Simulation summary

Formula, Space group, Case, Functional, Result
RaPdI₄ (radium palladium iodide), P2₁/c, -, HSE06 hybrid DFT, calculated energy band gap 2.17 eV
Zr-Co-Zn compound ZrCo₂Zn, Fm3̄m, -, r2SCAN meta-GGA, calculated density 8.19 g/cc; E_hull (compound itself excluded from the hull) 34 meV per atom; cohesive energy (E_coh) 4.38 eV/atom; density of states at the Fermi energy 0.42 per eV per atom
LiLuTe₂ (lithium lutetium telluride), R3̄m, -, mBJ, calculated minimum direct gap minus fundamental gap with the modified Becke–Johnson potential 1.31 eV
KCuTe (potassium copper telluride), P6₃/mmc, -, HSE06 hybrid DFT, calculated minimum vertical gap between the valence and conduction bands 1.74 eV
HgMn₃O₆ (mercury manganese oxide), P2/m, -, r²SCAN+U, volume 12.5 Å³/atom
full-Heusler Ti₂FeAl, Fm3̄m, -, DFT (PBE), formation energy -0.28 eV/atom
EuNi3Cu2, P6/mmm, -, DFT (PBEsol), Hubbard-I promotion energy of an f electron into empty conduction states 6.3 eV
CsRb₂OCl, I4/mcm, -, HSE06 hybrid DFT, volume 33.1 Å³/atom
Ac₃Au₃Sb₄ (actinium gold antimonide), I4̄3d, -, r2SCAN meta-GGA, magnetic moment 0.00 Bohr magnetons per atom
NaLiB₂O₄, P2₁/c, compare: mixture, RPBE, RPBE equilibrium volume 12.18 Å³/atom; formation energy computed using the RPBE functional -2.193 eV/atom
Na₃YV₂O₈ (sodium yttrium vanadium oxide), P3̄m1, -, r²SCAN+rVV10, magnetic moment 0.00 Bohr magnetons per atom
HgIBr, Pna21, -, r²SCAN+rVV10, formation energy -0.42 eV/atom